* monoclinic MnFeO$_{4}$H$_{2}$ (No. 9): r2SCAN+U calculated least direct gap 1.41 eV
* tetragonal Ta$_{3}$Ba$_{2}$NaO$_{10}$ (No. 119): DFT-r2SCAN volume 14.9 Å³/atom
* LiYTe2 (P-421m): r2SCAN+rVV10 magnetic moment 0.00 μB/atom
* monoclinic Fe$_{2}$Rb$_{3}$S$_{4}$ (No. 11): DFT-r2SCAN density 3.25 g/cm³, cohesive energy 3.67 eV/atom
* cubic PdBa$_{2}$TeO$_{6}$ (No. 225): DFT-r2SCAN formation energy -1.91 eV/atom
* tetragonal InIr$_{2}$La$_{2}$ (No. 127): DFT-r2SCAN shear modulus 30 GPa, Young's modulus 81 GPa
* KAu (F-43m): DFT-PBE density 3.54 g/cm³, energy above competing phases 152 meV/atom, cohesive energy 2.10 eV/atom
* tetragonal NaBSe$_{2}$ (No. 82): r2SCAN+rVV10 volume 20.8 Å³/atom
* Ruddlesden-Popper Al$_{2}$Gd$_{2}$SrO$_{7}$: r2SCANh volume 11.2 Å³/atom
* KLiO (Cmce): DFT-HSE06 calculated band gap 4.12 eV
* LiMnVO4 (Pc): r2SCAN+U density 3.05 g/cm³, energy above competing phases 51 meV/atom
* C14 MoBe2 (P63/mmc): DFT-r2SCAN formation energy -0.33 eV/atom